amorphous InGaZnO4 generated with a cooling rate of 270 K/ps, Zn atom (bonded to 4 O; 3.88 Å from the defect) at an O vacancy (charge +2; the missing O was bonded to 2 In and 1 Ga; nearest metals Ga at 1.9 Å, In at 2.4 Å, In at 2.6 Å, Ga at 3.5 Å and Ga at 3.5 Å) by LAK on r²SCAN geometries (remark: such values missed their lab check; a learned potential made the glass) → ⁶⁷Zn NQCC (C_Q) -12.8 MHz
amorphous In-Zn oxide (In:Zn = 1:3), Zn atom (bonded to 4 O at 1.95 to 2.11 Å), defect-free, quenched sample 1 by r²SCAN with semicore states (remark: such values missed their lab check; a learned potential made the glass) → ⁶⁷Zn NQCC (C_Q) 17.5 MHz